Computed values

| Formula | Space group | Case | expt. | Functional | Result |
|---|---|---|---|---|---|
| Al2(CN2)3 | R-3c | - | - | r2SCAN meta-GGA | crystallographic density Dx 2.47 g/cm^3; signed distance to the hull of all other phases (positive above) 70 meV per atom; cohesive energy 5.87 eV per atom |
| Sc7Ni3P3S5 | Pmm2 | - | - | r2SCAN meta-GGA | crystallographic density Dx 3.95 g/cm^3; signed distance to the hull of all other phases (positive above) 39 meV per atom; cohesive energy 5.42 eV per atom; DOS at EF 0.37 per eV per atom |
| PbTiO2 | C2/m | - | - | r2SCAN+U+rVV10 | crystallographic density Dx 7.28 g/cm^3; signed distance to the hull of all other phases (positive above) 43 meV per atom |
| Nd2Pd3Sb4 | P4mm | - | - | r2SCAN+rVV10 | crystallographic density Dx 8.69 g/cm^3; signed distance to the hull of all other phases (positive above) 43 meV per atom; DOS at EF 0.48 per eV per atom |
| CsKSrSi4 | P2_13 | - | - | r2SCAN meta-GGA | crystallographic density Dx 2.81 g/cm^3; signed distance to the hull of all other phases (positive above) 17 meV per atom; cohesive energy 3.40 eV per atom |
| Nb2SeS2 | Cmcm | - | - | r2SCAN+rVV10 | crystallographic density Dx 5.64 g/cm^3; signed distance to the hull of all other phases (positive above) 62 meV per atom; cohesive energy 5.68 eV per atom; DOS at EF 0.10 per eV per atom |
| Th4AuBi2As | P4/mmm | - | - | r2SCAN+rVV10 | crystallographic density Dx 10.91 g/cm^3; cohesive energy 5.50 eV per atom; DOS at EF 0.795 per eV per atom |
| Ni3BBrO8 | R-3m | - | - | r2SCAN+U | crystallographic density Dx 4.31 g/cm^3; signed distance to the hull of all other phases (positive above) 329 meV per atom |
| TaFe2As3 | Pmn2_1 | - | - | r2SCAN+rVV10 | crystallographic density Dx 9.51 g/cm^3; signed distance to the hull of all other phases (positive above) 42 meV per atom; cohesive energy 4.85 eV per atom; DOS at EF 0.16 per eV per atom |
| CaRu2O5 | Pnma | without spin polarization | - | r2SCAN meta-GGA | crystallographic density Dx 6.01 g/cm^3; cohesive energy 5.30 eV per atom; DOS at EF 0.265 per eV per atom |
| KYMo2O8 | Pbcn | - | density = 4.1 g/cm³ (orthorhombic, directly measured) | r2SCAN+rVV10 | crystallographic density Dx 4.13 g/cm^3; signed distance to the hull of all other phases (positive above) 11 meV per atom; cohesive energy 6.00 eV per atom |
| Sr2Mo3O5 | I4/mmm | - | - | r2SCAN meta-GGA | crystallographic density Dx 6.46 g/cm^3; cohesive energy 5.66 eV per atom; DOS at EF 0.254 per eV per atom |
| NbVO5 | Pnma | - | - | r2SCAN+rVV10 | crystallographic density Dx 3.24 g/cm^3; signed distance to the hull of all other phases (positive above) 19 meV per atom; cohesive energy 6.41 eV per atom |
| Cu2SnTaTe5 | C2 | - | - | r2SCAN+rVV10 | crystallographic density Dx 6.67 g/cm^3; signed distance to the hull of all other phases (positive above) 78 meV per atom; cohesive energy 3.84 eV per atom; DOS at EF 0.25 per eV per atom |
| ScGaSiO5 | C2/m | without spin polarization | - | r2SCAN meta-GGA | crystallographic density Dx 3.55 g/cm^3; cohesive energy 6.17 eV per atom |
| Zn8Se7S | F-43m | - | - | HSE06 hybrid DFT | crystallographic density Dx 5.06 g/cm^3; signed distance to the hull of all other phases (positive above) 5 meV per atom |